Simulation summary

r2SCAN+rVV10 gives aniline adsorbed on bare cubic TaN(100), distorted (molecularly adsorbed at 0.65 per nm²) (remark: the thin slab distorts; the surface is metastable, as it has a lower form) a shortest bond from adsorbate C to surface Ta of 2.33 angstrom, a maximum adsorption-induced C–C bond length change of 0.145 angstrom and a largest Δd(C-N) on adsorption of -0.037 angstrom.